Calculated properties

## Ba3MgNb2O9 [P-3m1], Li on Mg's site, in the growth that favours it most
r2SCAN with HSE06 band edges results
E_f(q = +2, EF = E_VBM): -0.32 eV
E_f(q = -1, EF = E_VBM): 1.92 eV